We ran PET-OMat-S (machine-learned potential) on neutral Si<sub>Ge</sub> in Sn<sub>2</sub>GeSi (R3m) (pure-element reservoirs, 28-atom supercell) and found that its formation energy E<sub>f</sub> is 0.26 eV. We ran PET-OMat-S (machine-learned potential) on neutral Hg<sub>i</sub> in Hg<sub>2</sub>ZnS<sub>3</sub> (P3m1) (pure-element reservoirs, 24-atom supercell) and found that its formation energy E<sub>f</sub> is 2.11 eV. When a neutral Ti-on-Zr antisite in Zr2TiSnN4Cl4 (Fmm2) (36-atom cell, from the pure elements) is calculated with optB88-vdW (remark: doubtful: it includes the strain energy of another functional's geometry), the formation energy E<sub>f</sub> is 0.60 eV. We ran PBE+D3(BJ) on neutral S<sub>i</sub> in CdZnSSe (P3m1) (pure-element reservoirs, 36-atom supercell) (remark: doubtful: it includes the strain energy of another functional's geometry) and found that its formation energy E<sub>f</sub> is 0.55 eV. When neutral V<sub>Ge</sub> (site 4 of 5) in Sn<sub>3</sub>Ge<sub>5</sub> (R3m) (32-atom supercell, Ge-rich conditions) is calculated with DFT (PBE) (remark: doubtful: it includes the strain energy of another functional's geometry), the formation energy E<sub>f</sub> is 1.19 eV. When neutral In<sub>Al</sub> (next to 2 As, 2 P and 2 Sb) in Al<sub>3</sub>InPAs<sub>2</sub>Sb (Amm2) (pure-element reservoirs, 32-atom supercell) is calculated with r²SCAN+D4 (remark: doubtful: it includes the strain energy of another functional's geometry), the formation energy E<sub>f</sub> is 0.58 eV. When a neutral N vacancy (site 1 of 2) in HfTiN2Cl2 (Pmm2) (24-atom cell, from the pure elements) is calculated with PBE+D3(BJ), the formation energy E<sub>f</sub> is 2.86 eV. We ran DFT (PBE) on neutral Zr<sub>Ti</sub> (site 2 of 3) in ZrTi<sub>3</sub>Si<sub>4</sub> (Pm) (pure-element reservoirs, 32-atom supercell) and found that its formation energy E<sub>f</sub> is -0.10 eV.